a-InGaZnO4 at a low density of 5.53 g/cm³, O atom (neighbours Ga at 1.81 Å (which has 4 O), Ga at 1.83 Å (4 O); 2.63 Å from the defect) at an O vacancy holding one H (charge +1; as H on metal; the missing O was bonded to 1 In, 2 Ga and 1 Zn; nearest metals Ga at 1.7 Å, In at 2.5 Å, Ga at 2.6 Å, Zn at 2.7 Å and Ga at 3.4 Å) by LAK ΔSCF on r2SCAN geometries (remark: not checked against measurements; a learned potential made the glass; without the cell's charged background, about 0.2 eV higher per unit of positive charge) → O 1s XPS binding energy shift vs. the mean over O atoms in the defect-free film -0.50 eV